First-principles data

When orthorhombic potassium calcium aluminum telluride (KCaAlTe₃) [No. 63] is calculated with r²SCAN+rVV10, the conduction-band effective mass along a is 0.15 m0, the electron effective mass along the c axis is 0.63 m0 and the electron effective mass along b is 1.2 m0.
When tetragonal intermetallic Rh₅Ir [No. 123] is calculated with DFT-r2SCAN, the Rh 4d partial density of states at the Fermi level per eV per Rh atom is 1.16 and the Ir 5d partial density of states at the Fermi level per eV per Ir atom is 0.97.
When triclinic C₆H₄CuN₅ [No. 2] is calculated with r²SCAN+rVV10, the in-plane effective electron mass m*e,∥ is 9.7 m0, the m*_DOS (electrons) is 8.2 m0, the effective density of states in the conduction band at 300 K is 5.9e+20 cm⁻³, the energy separation to the next conduction band is 0.05 eV, the valence-band hole effective mass is 8.9 m0 and the hole effective mass parallel to the layers is 6.1 m0.
We ran DFT-r2SCAN on tetragonal intermetallic Ta₅CrFe₄ [No. 123] and found that its nearest-neighbour bond length d(Ta–Fe) is 2.64 Å and its nearest-neighbour bond length d(Ta–Cr) is 2.65 Å.